Crystal & System & Functional & Ionization energy [eV] \\
\hline
BSe & sheet, two layers, parallel, Se over Se & mBEEF & 5.97 \\